{"formula": "tetragonal Ag5Ga4", "sg": "No. 139", "xc": "PET-OMAD-S (machine-learned potential)", "V/N [Å3/atom]": 16.5}